| compound | symmetry | system | method | remark | result |
|---|---|---|---|---|---|
| isolated Au adatom on Au(111) biaxially stretched by 1.5% | - | - | r²SCAN+rVV10 | - | shortest interatomic distance to Au at the top of the lowest hopping barrier 2.63 Å; height above the topmost atom of the clean surface at the saddle point of the lowest-barrier hop 1.93 Å; Bader charge at the saddle point for the most favorable hop -0.09 e; magnitude of the Hirshfeld atomic spin population N↑ − N↓ of the adatom at the easiest hop's saddle point 0.00 μB |
| reconstructed bare β-Si<sub>3</sub>N<sub>4</sub>(0001) after substitution of Cl for N (4.0 N sites per nm², 3 Cl per site) | - | 1.50 nm² cell | r²SCAN+rVV10 | a rebuilt layer, which a real surface needn't reach | number of severed backbonds in the slab cell 5 |
| cyclo[C(CCH)CHCHCHCHCH] adsorbed on Mo(110) | - | - | RPBE//rev-vdW-DF2 | the same calculation in rev-vdW-DF2 missed its lab check | adsorption energy (negative values indicate binding) -3.50 eV; ΔE<sub>f</sub> [CH<sub>4</sub>(g)/H<sub>2</sub>(g) reference] 8.25 eV |
| amorphous mixed oxide of indium, gallium and zinc in the atomic proportions 1:2:1 | - | Ga atom (with a share of the trapped electrons; neighbours O at 1.90, 1.90 and 1.91 Å; nearest metal In at 2.68 Å; 1.75 Å from the defect) at an O vacancy holding one H (charge -1; as H on metal; the missing O was bonded to 1 In and 2 Ga; nearest metals In at 1.6 Å, Ga at 1.7 Å, Ga at 2.0 Å, Zn at 3.4 Å and In at 3.8 Å) | DFT (r2SCAN) | a learned potential made the glass; metals trap two of the electrons, and in HSE06 such forms are almost never as stable as charge +1 | n<sub>s</sub>(defect) − n<sub>s</sub>(no defect) within the same atom's sphere 0.08 |
| the gas-phase reaction GaH2(OtBu) → GaH(OtBu) + H | - | - | ωB97M-V//PBE0-D3(BJ) | not checked against measurements | bond-breaking enthalpy at 298 K 329.8 kJ/mol; reaction Gibbs free energy at 298 K and 1 bar 294 kJ/mol; reaction Gibbs free energy at 500 K and 1 bar 270 kJ/mol; reaction Gibbs free energy at 700 K and 1 bar 245 kJ/mol |
| a shorted capacitor of tetragonal (P4mm) PbTiO3 (001) between RuO2-ended SrRuO3(001) electrodes | - | 17 cation planes thick, ending in PbO, at -2% biaxial strain, cubic perovskite SrRuO3 strained to fit the film, abrupt single-domain model | r²SCAN+rVV10 | the same calculation in HSE06 missed its lab check; sensitive to spin; carriers spilled into the film in r2SCAN+rVV10, so barriers and fields reflect a pinned band edge, not the interface | electron injection barrier at the electrode from which the polarization points away 1.56 eV; electron Schottky barrier height with polarization pointing toward the interface -0.29 eV; hole SBH at the interface on the tail side of the polarization vector 0.49 eV; hole barrier Φ<sub>h</sub> at the interface with positive bound polarization charge 2.34 eV |
| gas-phase ligand exchange ScCp2Cl + BH3 → ScHCp2 + BH2Cl | - | - | collision-limit rate theory on PBE0-D3(BJ)//ωB97X-D3(BJ) | not checked against measurements; no saddle was found, and the real rate may be far lower | log10 of the upper-bound bimolecular rate constant in cm³/(molecule·s) at 100 °C (high-pressure limit) -24.8; log10 of the upper-bound bimolecular rate constant in cm³/(molecule·s) at 200 °C (high-pressure limit) -21.3; log10 of the upper-bound bimolecular rate constant in cm³/(molecule·s) at 300 °C (high-pressure limit) -19.1; log10 of the upper-bound bimolecular rate constant in cm³/(molecule·s) at 400 °C (high-pressure limit) -17.5 |
| NiSi (nickel monosilicide) | #62 | unsupported (010) film with a thickness of 1.34 nm, made, 8 atomic layers | PBEsol on rescaled r²SCAN geometries | not checked against measurements | formation energy per atom relative to the parent bulk crystal at 0 K 0.237 eV/atom; effective surface energy γ<sub>eff</sub> at 0 K (excess energy per nominal area) 2.14 J/m^2 |
| Si (elemental silicon) | - | point defect Cu<sub>Si</sub>, charge +1, spin 1, about C3v symmetry, nucleus: Si with 4 Si at 2.35 to 2.36 Å, 3.85 Å from the atom with the most spin, mean of 6 alike | r²SCAN on HSE06 geometries | the ground state is unsure; the isotropic part lacks core polarization | isotropic hyperfine constant a(²⁹Si) -5.25 MHz; ²⁹Si dipolar hyperfine coupling T (A∥ = a<sub>iso</sub> + 2T) -2.11 MHz |
| bare Ru(0001) | - | band of the Ru-N stretch of NH bonded to C and Ru (one mode per cell) at the reacting site after the step aniline → NHPh* + H* (aniline dissociates at a bond to H), 1.0 nm² cell | r²SCAN+rVV10 | such values missed their lab check in r2SCAN+rVV10; the product may have lower forms | ω<sub>harm</sub> 349 cm^-1; harmonic wavenumber after deuteration (H → D) 347 cm^-1 |
| the gas-phase reaction Ti(iPr)Cl3 → TiCl3 + iPr | - | - | a collision-limit estimate on ωB97M-V//PBE0-D3(BJ) | not checked against measurements; unsure, as CCSD(T) disagrees | log10 k<sub>∞</sub> (s⁻¹), upper bound, 200 °C -1.0; log10 k<sub>∞</sub> (s⁻¹), upper bound, 300 °C 2.5; log10 k<sub>∞</sub> (s⁻¹), upper bound, 400 °C 4.9 |
| isolated system of one neutral lithium atom and one neutral rhenium atom | - | lowest electronic state found, relative to the separate atoms | scalar-relativistic r²SCAN | not checked against measurements; lacks spin-orbit coupling, which matters here | interatomic potential at 2.2 Å -0.626 eV |
| cyclo[CH(SiCl)CHCHCHCH] adsorbed on Si/Ti-terminated C54-TiSi2(131) (axes a < b < c) | - | - | rev-vdW-DF2 | this method missed its lab check; some starts fell apart, so it may be short-lived | formation energy referenced to gas-phase HCl, SiH<sub>4</sub>, CH<sub>4</sub> and H<sub>2</sub> 2.96 eV |
| elementary step SiH<sub>2</sub>Cl* + * → SiHCl* + H* on Mo<sub>5</sub>Si<sub>3</sub>(110) with Si termination | - | - | RPBE//rev-vdW-DF2 | not checked against measurements | surface reaction energy ΔE, each adsorbate in its own cell -0.05 eV |
| ClF<sub>3</sub> adsorbed on bare α-quartz SiO<sub>2</sub>(0001) with siloxane-bridge termination | - | coverage 0.70 per nm², intact | HSE06-D3//r²SCAN+rVV10 | not checked against measurements | E<sub>ads</sub> (negative for stable adsorption) -0.29 eV |
| hydroxylated hexagonal La<sub>2</sub>O<sub>3</sub>(0001) at a coverage of 10.0 OH per nm² | - | reaction O-H* + O-Hf(NEtMe)3* → (O)2Hf(NEtMe)2* + HNEtMe (later ligand exchange; following O-H* + Hf(NEtMe)4 → O-Hf(NEtMe)3* + HNEtMe; the grafted Hf is bonded to one O and one OH of the surface), 1.20 nm² cell | ωB97M-V//r²SCAN+rVV10 | not checked against measurements | reaction energy with products at infinite separation 0.39 eV; E<sub>rxn</sub> to the isolated products, best site sampled 0.35 eV; ΔE(ads. products), pre-desorption reaction energy -0.57 eV; energy of desorption of the gaseous product 0.96 eV |
| W substituting for an inner N atom in freestanding single-layer WSi<sub>2</sub>N<sub>4</sub> | - | - | r²SCAN+rVV10 + spin-orbit coupling | such values missed their lab check | trap level E<sub>t</sub> − E<sub>v</sub> (0/+1) 0.21 eV; trap depth E<sub>c</sub> − E<sub>t</sub> (0/+1) 2.02 eV; defect level ε(+1/0) with respect to the vacuum level -5.01 eV; trap level E<sub>t</sub> − E<sub>v</sub> (-1/0) 1.61 eV; trap depth E<sub>c</sub> − E<sub>t</sub> (-1/0) 0.62 eV; defect level ε(0/-1) with respect to the vacuum level -3.60 eV |
| gas-phase dissociative electron attachment e⁻ + PH2(NEtMe) → PH(NEtMe)⁻ + H | - | - | ωB97M-V//ωB97X-D3(BJ) | not checked against measurements | thermodynamic threshold (T = 0 K) 2.39 eV |
| ZnMe2 adsorbed on bare amorphous InGaZnO4 | - | coverage 0.86 per nm², reacted: split into ZnCH3 (on O) and CH3 (on In), 1 Zn-C bond opened | r²SCAN+rVV10 | not checked against measurements; one small patch, and a learned potential made the glass; other products may be lower | reactive adsorption energy from the gas (negative if exothermic) -2.53 eV |
| aqueous cleavage of the Si-Si bond of SiH(OH)-SiH2 in the ring SiH(OH)(SiH2)3 (a cluster model of amorphous silicon) by HF | - | 3 further explicit waters, etchant at 1 mol/L, associative path | ωB97M-V/SMD//B3LYP-D4 | this method missed its lab check; in ωB97M-V/SMD it lies below a neighboring minimum, so is no barrier from that side | Gibbs free energy of TS3 (H transfer) relative to the separated reactants at 25 °C 12.8 kJ/mol |
| dissociation of GeCl<sub>3</sub>(OCH<sub>2</sub>CF<sub>3</sub>)⁺ into GeCl<sub>3</sub>⁺ and OCH<sub>2</sub>CF<sub>3</sub> in the gas phase | - | - | ωB97M-V//ωB97X-D3(BJ) | not checked against measurements | D(0 K) 1.42 eV |
| interstitial H near the interface of amorphous HfO2 on monolayer MoS2 | - | 4.3 Å into the amorphous HfO2 from interface 1, bonded to 1 Hf + 1 O at charge +1, bonded to 2 Hf at charge -1, Fermi level at the VBM of monolayer MoS2, against H2 molecules | HSE06+D3(BJ) | one site in one model; not checked against measurements | formation energy of the defect with charge q = +1 -2.25 eV; formation energy of the defect with charge q = 0 2.56 eV |
| fragmentation of a free Nb(NH<sub>2</sub>) molecule into Nb⁺ + NH<sub>2</sub>⁻ by inelastic electron scattering | - | - | B2GP-PLYP-D3(BJ)//ωB97X-D3(BJ) | not checked against measurements; an atom's spin-orbit lowering may be too small | thermodynamic threshold (T = 0 K) 9.93 eV |
| surface reaction NH<sub>2</sub>N(ads) → NH<sub>2</sub>(ads) + N(ads) on ε-TaN(10-11) with N termination | - | - | harmonic transition-state theory on r²SCAN+rVV10//rev-vdW-DF2 | the same calculation in rev-vdW-DF2 missed its lab check on barriers | log10 of the forward rate constant in s⁻¹ at 200 °C 8.6; log10 of the forward rate constant in s⁻¹ at 300 °C 9.5; log10 of the forward rate constant in s⁻¹ at 400 °C 10.1; log10 of the reverse rate coefficient in s⁻¹ per surface site at 300 °C, for unit coverages of the reacting species -11.5 |
| monoclinic HfO2 | P21/c | Si on Hf's site, net spin 1 μB at charge -1 and 0 μB at charge -2 | DFT (r2SCAN) | such barriers missed their lab check, and real ones can be far lower | classical electron capture barrier at charge -1 from the configuration coordinate diagram 0.13 eV; activation barrier for capture of an electron at charge -1, Marcus model 0.14 eV |
| NbSi<sub>2</sub> (niobium disilicide) | #180 | freestanding 0.84-nm-diameter nanowire oriented along the [2-1-10] direction, 18 atoms per repeat, as Nb6Si12, 300 K, current along the wire | PBEsol on rescaled r²SCAN geometries | not checked against measurements; partly reconstructed from the ideal cut | ballistic conductance G<sub>b</sub> with E<sub>F</sub> shifted by -0.2 eV 3.70 G₀; ballistic conductance G<sub>b</sub> with E<sub>F</sub> shifted by -0.1 eV 4.59 G₀; ballistic conductance G<sub>b</sub> with E<sub>F</sub> shifted by +0.1 eV 2.26 G₀; ballistic conductance G<sub>b</sub> with E<sub>F</sub> shifted by +0.2 eV 3.38 G₀ |
| amorphous mixed oxide of indium, gallium and zinc in the atomic proportions 5:1:3 | - | In atom (bonded to 5 O; 3.98 Å from the defect) at an O vacancy (charge 0; the missing O was bonded to 1 Ga and 2 Zn; nearest metals Ga at 1.6 Å, Zn at 1.7 Å, Zn at 1.7 Å, Zn at 3.0 Å and Zn at 3.2 Å) | DFT (r2SCAN) | not checked against measurements; a learned potential made the glass; with the core hole its sign may differ | initial-state In 1s binding energy relative to the average for indium in the defect-free film 0.06 eV; change in the atom's initial-state In 1s binding energy on introducing the defect -0.03 eV |
| amorphous Ga<sub>2</sub>O<sub>3</sub> (a-Ga<sub>2</sub>O<sub>3</sub>) | - | O atom (bonded to 3 Ga; 3.46 Å from the defect) at interstitial H (charge -1; as a hydroxyl; nearest metals Ga at 2.4 Å, Ga at 2.7 Å, Ga at 2.8 Å, Ga at 2.9 Å and Ga at 3.1 Å) | DFT (r2SCAN) | not checked against measurements; a learned potential made the glass; metals trap two of the electrons, and in HSE06 such forms are almost never as stable as charge +1; without the cell's charged background, about 0.2 eV higher per unit of positive charge; with the core hole its sign may differ | initial-state O 1s binding energy relative to the average for oxygen in the defect-free film -0.63 eV; change in the atom's initial-state O 1s binding energy on introducing the defect 0.00 eV |
| aqueous-phase hydrolysis of the Ta-O linkage by H<sub>3</sub>O⁺ in the TaO(OH)<sub>2</sub>-OTaO(OH)<sub>2</sub> cluster representing Ta<sub>2</sub>O<sub>5</sub> | - | 6 further explicit waters, etchant at 1 mol/L, hydrolysis | r²SCAN-D4/SMD//B3LYP-D4 | this method missed its lab check; the metal has fewer neighbors than in many solids, so may react far more easily than its film; the metal may hold too few waters; ωB97M-V's barriers on metals are below measured ones; forms with a further bridge, which can be much lower, were left out | largest free energy barrier at 25 °C measured from the reactants or any preceding minimum 92.1 kJ/mol; log10 of the Eyring rate constant per bond (s⁻¹) at 25 °C and 1 M etchant -3.3 |
| an interstitial O2 molecule in amorphous In-Zn oxide (In:Zn = 1:2) | - | charge 0, as a triplet O2 molecule, with O bonded to Zn at 2.17 Å, Zn at 2.43 Å, and O bonded to no metal | DFT (r2SCAN) | a learned potential made the glass | length of the O-O bond 1.227 Å; ω<sub>max</sub> of the defect (harmonic, host fixed) 1393 cm^-1; Bader charge averaged over those O atoms -0.12 e |
| loss of Cl⁺ from gas-phase ZrCl<sub>3</sub>(NH<sub>2</sub>)⁺ leaving neutral ZrCl<sub>2</sub>(NH<sub>2</sub>) | - | - | ωB97M-V//ωB97X-D3(BJ) | not checked against measurements | D(0 K) 8.16 eV |
| fluorinated MgO(111) with 13.1 bridging F atoms per nm², in which 3.3 O atoms per nm² are then each replaced by 2 F | - | reaction O(surface) + F2(g) → 2 F(surface) + 1/2 O2(g), 0.92 nm² cell | rev-vdW-DF2//r²SCAN+rVV10 | not checked against measurements; a rebuilt layer, which a real surface needn't reach | coverage-averaged reaction energy, 0 → this coverage -4.34 eV |